First-principles data

At the transition-state theory on HSE06-D3(BJ)//r2SCAN+rVV10 level, tetrakis(tert-butoxo)hafnium adsorbed on a full inhibitor layer of trimethoxy(propyl)silane (bound by Si(nPr)(OMe)3 + H* → SiC5H13O2* + CH4O; 2.8 per nm²), less one molecule per cell, on amorphous SiO₂ surface bearing 4.1 OH groups per nm² (1.45 nm² cell) (remark: not checked against measurements; crowded by its periodic images; one patch of a glass that a learned potential made; the slab has a lower form; with estimated vibrations) shows a Arrhenius activation energy of molecular desorption (250 °C) of 0.91 eV, a log10 of the rate constant of molecular desorption in s⁻¹ (150 °C) of 10.0 and a log10 of the rate constant of molecular desorption in s⁻¹ (250 °C) of 12.1.
At the transition-state theory on optB88-vdW//r2SCAN+rVV10 level, MoCl5 adsorbed on a full inhibitor layer of benzoic acid (bound by PhCOOH + NH2* → C7H5O2* + NH3; 4.3 per nm²) on amorphous Si₃N₄, surface groups: 4.3 NH₂/nm² + 4.3 NH/nm² (1.16 nm² cell) (remark: not checked against measurements; one patch of a glass that a learned potential made; the slab has a lower form; with estimated vibrations) shows a Arrhenius activation energy of molecular desorption (400 °C) of 0.68 eV, a log10 of the rate constant of molecular desorption in s⁻¹ (250 °C) of 10.0, a log10 of the rate constant of molecular desorption in s⁻¹ (400 °C) of 11.5 and a log10 of the rate constant of molecular desorption in s⁻¹ (550 °C) of 12.4.